Computed values

formula, case, theory, remark, "core-level Co 2p3/2 binding energy (from the Fermi level, calibrated to one measured line) [eV]"
clean Co(0001) surface, "surface Co atom (bonded to 9 Co, and to C and W of the adsorbate; level with the adsorbate-free surface's top heavy atom; one of 2 alike) beside reacted W(CO)6 (split into C5O5W (on Co) and CO (on Co)), surface concentration Γ = 1.19 nm⁻²", RPBE ΔSCF on r2SCAN+rVV10 geometries, "its lab check passed, but had no case like this; its calibration, in a metal, may not carry over; other products may be lower; about the mean of a spin-split line", 778.31
adsorbate-free CoSi2(111) cut to expose an intact Si-Co-Si sandwich layer, "surface Co atom (bonded to 7 Si, and to Si of the adsorbate; 0.5 Å below the adsorbate-free surface's top heavy atom) beside reacted SiH2Cl2 (split into ClH2Si (on Co and Si) and Cl (on Co and Si)), surface concentration Γ = 0.91 nm⁻²", r2SCAN ΔSCF on r2SCAN+rVV10 geometries, "its lab check passed, but had no case like this; its calibration, in a metal, may not carry over; other products may be lower", 778.89